Computed values

## CH3NHCHC adsorbed on the Ni (111) facet
rev-vdW-DF2 results
shortest C-Ni distance (adsorbate C, surface Ni): 1.84 angstrom
shortest N-Ni distance (adsorbate N, surface Ni): 2.05 angstrom
carbon–carbon bond length in the adsorbate: 1.40 angstrom
C–H bond distance in the adsorbate: 1.10 angstrom
longest C–N bond in the adsorbed species: 1.48 angstrom
N–H bond distance in the adsorbate: 1.03 angstrom